compound; system; theory; Wiberg bond order from Si to the ligand's phenolic O; Wiberg bond order from Si to oxo; lowest Wiberg bond order from Si to hydroxide; highest Wiberg bond order from Si to hydroxide
aqueous [SiO(C6H5O)(OH)2]⁻; "tetrahedral, singlet, ligand bound by 1 phenolic O; ligand, in any protonation state: phenolate"; ωB97M-V/SMD//B3LYP-D4 with no outer waters; 0.60; 1.12; 0.68; 0.69